DFT results

compound	space group	case	method	remark	result
HfPt2Au	P4/mmm	on the lattice of HfPt2Ni	hybrid DFT (HSE06)	-	N(E) within ~0.2 eV of E_F 0.707 states/eV per atom; average band velocity magnitude at E_F 2.892 10⁵ m/s
Sr₄As₂ClBr	P2/m	-	hybrid DFT (HSE06)	-	calculated smallest valence-to-conduction band gap at the same k-point 2.052 eV
SrMgAgSn₂	I4̄m2	-	AM05	-	calculated band gap 0.00 eV
SiS₂	P4₂/nmc	-	rVV10	-	calculated band gap 1.56 eV
CsHO	Cmc2₁	-	DFT-PBEsol	-	calculated band gap 3.93 eV
KAlS₂	I4̄m2	-	DSH	-	calculated band gap 4.59 eV
Zr₃VO	Pm3̄m	-	DFT (r2SCAN)	without LO-TO splitting	highest phonon wavenumber at q = 0 (without LO–TO splitting) 524 1/cm
PdNi₂Al	P4/mmm	-	HISS	doubtful: the cell isn't fully relaxed; without LO-TO splitting	highest phonon wavenumber at q = 0 (without LO–TO splitting) 298 1/cm
CuIn2	Fm-3m	-	LAK	-	calculated band gap 0.00 eV
HfPdZn₂	F4̄3m	-	HSE12	-	stiffness matrix element C44 65.84 GPa; Poisson's ratio (Hill) 0.383
Hg₂Cd₂SeTe₃	Fmm2	-	DFT-PBEsol	-	ΔE_f -0.28 eV atom⁻¹
Ga₄Al₂P₃As₃	P4̄m2	+4.5% [100] uniaxial strain	r²SCAN+D4	-	E_strained − E_unstrained 16.65 meV atom⁻¹; σ (uniaxial, tension positive) 5.434 GPa
Ba4Tl3InBi4	Cm	-	MACE-MPA-0+D3(BJ) (machine-learned potential)	-	mean atomic volume 38.6 Å3/atom
α-PbO2-type GeO2	Pbcn	+0.75% biaxial strain in the (001) plane	DFT (r2SCAN)	-	E_strained − E_unstrained 1.497 meV atom⁻¹; average in-plane stress (tensile positive) 3.454 GPa
GaAl₂As₂Bi	I4̄m2	-	HLE17	-	average electron effective mass 0.03 m0
TaV₄	I4/m	-	DFT (r2SCAN)	-	crystallographic density D_x 8.941 g/cm³; average nearest-neighbor distance ⟨d_NN⟩ 2.605 Å; unit-cell parameter a 6.837 Å; unit cell dimension c 3.057 Å; mean separation ⟨d⟩ between vanadium and its 8 closest neighbors 2.632 Å
Fr2AsOCl4F	I4mm	-1.6% uniaxial strain along [001]	hybrid DFT (HSE06)	-	mean atomic volume 30.8 Å3/atom
CaAuGa₆	P4/mmm	-	MS1	-	N(E) within ~0.2 eV of E_F 0.250 states/eV per atom
YMnIr2Al	I-4m2	-	r²SCAN+SOC	not the ground state	total magnetic moment per atom 0.77 μ_B/atom
AlBN₂	Cm	biaxially strained by +0.75% in the (001) plane	r²SCAN+rVV10	without LO-TO splitting	highest phonon wavenumber at q = 0 (without LO–TO splitting) 1128 1/cm
Cd₂PdPtH₈	C2/m	-	PET-MAD-S 1.6 (machine-learned potential)	-	lowest optical-branch frequency at the BZ center (negative for an imaginary mode) 44.77 1/cm
Cu₄S₃O	I4̄2m	-	r²SCAN+D4	-	N(E) within ~0.4 eV of E_F 0.425 states/eV per atom; formation energy referenced to the P42/mmc phases of CuO and CuS 60.94 meV atom⁻¹
BeHgS₂	P4̄m2	-2.25% [001] uniaxial strain	DFT (LDA)	-	calculated band gap 1.18 eV
CaHgSe₂	R3̄m	-	DFT-PBEsol	-	m_h* (harmonic average over directions) 0.353 m0